* åkermanite (dicalcium magnesium disilicate): r2SCAN (remark: signs depend on the cell's orientation) piezoelectric coefficient d<sub>14</sub> 5.2 pC/N, piezoelectric coefficient d<sub>36</sub> -2.8 pC/N
* cubic silicon(IV) oxide (#217): r2SCAN (remark: signs depend on the cell's orientation) piezoelectric coefficient d<sub>14</sub> 4.9 pC/N
* Cu6TaVS8 (P-4m2): r2SCAN (remark: signs depend on the cell's orientation) piezoelectric coefficient d<sub>15</sub> -4.8 pC/N, piezoelectric coefficient d<sub>31</sub> -2.5 pC/N
* monoclinic Li<sub>6</sub>AsS<sub>5</sub>I (#9): r2SCAN (remark: signs depend on the cell's orientation) piezoelectric coefficient d<sub>31</sub> -5.3 pC/N, piezoelectric coefficient d<sub>32</sub> -3.0 pC/N, piezoelectric coefficient d<sub>33</sub> 7.7 pC/N, piezoelectric coefficient d<sub>35</sub> -1.8 pC/N
* monoclinic RbSbB<sub>2</sub>O<sub>6</sub> (#9): r2SCAN (remark: signs depend on the cell's orientation) piezoelectric coefficient d<sub>11</sub> 1.6 pC/N, piezoelectric coefficient d<sub>12</sub> -1.2 pC/N, piezoelectric coefficient d<sub>13</sub> -1.0 pC/N, piezoelectric coefficient d<sub>15</sub> -0.7 pC/N, piezoelectric coefficient d<sub>24</sub> -1.0 pC/N, piezoelectric coefficient d<sub>26</sub> -3.0 pC/N
* AgAlSeS (Cc): r2SCAN (remark: signs depend on the cell's orientation) piezoelectric coefficient d<sub>31</sub> -1.6 pC/N, piezoelectric coefficient d<sub>32</sub> 1.8 pC/N, piezoelectric coefficient d<sub>33</sub> 0.2 pC/N, piezoelectric coefficient d<sub>35</sub> 1.6 pC/N
* ScAs3O9 (Cc): r2SCAN (remark: signs depend on the cell's orientation) piezoelectric coefficient d<sub>31</sub> 1.3 pC/N, piezoelectric coefficient d<sub>32</sub> -2.6 pC/N, piezoelectric coefficient d<sub>33</sub> 2.1 pC/N, piezoelectric coefficient d<sub>35</sub> 3.5 pC/N
* wittichenite-type Cu<sub>3</sub>SbS<sub>3</sub>: r2SCAN (remark: signs depend on the cell's orientation) piezoelectric coefficient d<sub>14</sub> 8.3 pC/N, piezoelectric coefficient d<sub>25</sub> 6.1 pC/N, piezoelectric coefficient d<sub>36</sub> 11.3 pC/N